When the hafnium zirconium tin sulfide Hf2ZrSnS8 (C2/m) is calculated with SevenNet-l3i5+D3(BJ) (machine-learned potential), the ΔE vs. P2 order is -0.017 meV/atom.
We ran SevenNet-l3i5 (machine-learned potential) on the lithium scandium arsenide Li3ScAs2 (P-3m1) and found that its B0 is 57 GPa.
When Fe4IrIn5 intermetallic (P4/mmm) is calculated with SevenNet-l3i5 (machine-learned potential) (remark: doubtful: it relaxed to a cell whose proportions differ from the given one's by over 8%), the min. optical phonon freq. at Γ (imag. as negative) is 43.63 1/cm.
We ran PET-OMAD-S+D3(BJ) (machine-learned potential) on ordered Mg0.4Cd0.4Zn0.2S (P1) (ordered, space group P1, 60% unlike pairs) and found that its speed of sound (shear waves, polycrystal) is 2.204 km/s and its Debye temperature from elastic wave velocities is 264.1 K.
When CsMnSb (P4/nmm) is calculated with DFT-HSE06, the calculated bandgap is 1.41 eV.
When ordered BeAg2Si0.5Ge0.5Te4 (Amm2) is calculated with DFT (LDA), the N(E) within ~0.4 eV of EF is 0.260 states/eV per atom.
When CoCu4Ag4 intermetallic (I4/mmm) is calculated with DFT-HSE06 (remark: not the ground state), the calculated bandgap is 0.00 eV.
When Mg7Se5Te2 (R3m) is calculated with MACE-MPA-0 (machine-learned potential), the B0 is 46 GPa.
When FePd2Ga intermetallic (P4/mmm) is calculated with DFT (LDA), the min. optical phonon freq. at Γ (imag. as negative) is 88.19 1/cm.
When TaCo2 intermetallic (Fd-3m) is calculated with DFT-r2SCAN, the N(E) within ~0.2 eV of EF is 0.809 states/eV per atom, the spin polarization near the Fermi level is 18.29 % and the largest atomic spin magnetic moment is 1.391 μB.
We ran DFT-r2SCAN on Mn4GaPb3 intermetallic (R3) (fixed Mn4GaGe3 cell) and found that its N(E) within ~0.2 eV of EF is 0.464 states/eV per atom, its spin polarization near the Fermi level is -45.99 % and its largest atomic spin magnetic moment is 2.727 μB.
We ran DFT-PBEsol on the lead strontium titanium oxide PbSrTi2O6 (P4/mmm) (at 2 gigapascals) (remark: doubtful) and found that its electron effective mass m* is 0.60 m_0.
We ran DFT-r2SCAN on YGe2 (I41/amd) (+1% biaxial strain in the (001) plane) and found that its N(E) within ~0.2 eV of EF is 0.318 states/eV per atom, its strain energy Es is 1.945 meV/atom and its mean biaxial stress (tension positive) is 1.494 GPa.
We ran DFT-r2SCAN on Pb4Se2SnTe3 (R-3m) (biaxial ε∥ = +2.25%, (0001) plane) and found that its strain energy Es is 6.525 meV/atom and its mean biaxial stress (tension positive) is 1.426 GPa.
When the barium iridium oxide Ba3IrO6 (Fm-3m) is calculated with MACE-MPA-0 (machine-learned potential), the min. optical phonon freq. at Γ (imag. as negative) is -141.0 1/cm.
We ran DFT-PBEsol on Sc4P3S (Cmmm) (+0.8% biaxial strain in the (100) plane) and found that its N(E) within ~0.2 eV of EF is 0.216 states/eV per atom, its strain energy Es is 1.456 meV/atom and its mean biaxial stress (tension positive) is 1.695 GPa.
We ran DFT-r2SCAN on K2Ti4O9 (C2/m) (-2.4% uniaxial strain along [010]) (remark: doubtful) and found that its reciprocal of the direction-averaged inverse hole effective mass is 5.909 m_0.
We ran DFT-PBEsol on O6Si2Ti (C2) (remark: without LO-TO splitting) and found that its highest optical phonon frequency at Γ is 1093 1/cm.
We ran DFT-r2SCAN on brannerite-type O6V2Zn (C2/m) (remark: doubtful) and found that its electron effective mass m* is 1.70 m_0.
When Pb8Te3SeH8 (C2/m) is calculated with DFT-r2SCAN (remark: doubtful: it includes the strain energy of another functional's geometry), the ΔHf is 0.09 eV per atom.
When PdAu5Cu4 intermetallic (Cmmm) is calculated with DFT-PBEsol, the B0 is 175 GPa.
When AgLiAl2Te4 (I-4) is calculated with DFT-PBEsol, the electron effective mass m* is 0.17 m_0.
When CGeSi (Ima2) is calculated with DFT (LDA), the mean atomic volume is 13.2 A^3/atom.
We ran DFT-HSE06 on Mg6SeTe5 (C2/m) and found that its density ρ is 4.769 g/cc, its average distance from each atom to its closest neighbor is 2.853 angstrom, its a-axis lattice constant is 7.167 angstrom, its unit-cell parameter b is 12.42 angstrom, its length of lattice vector c is 7.159 angstrom and its conventional-cell β is 109.4 degrees.